First-principles data

amorphous indium gallium zinc oxide with an atomic ratio of In:Ga:Zn = 1:3:2, Ga atom (bonded to 4 O at 1.79 to 1.90 Å), sample 7, generated by quenching, no defect introduced | HSE06 on r²SCAN geometries (remark: such values missed their lab check; a learned potential made the glass) | ⁷¹Ga quadrupole coupling C_Q (eQV_zz/h) -20.4 MHz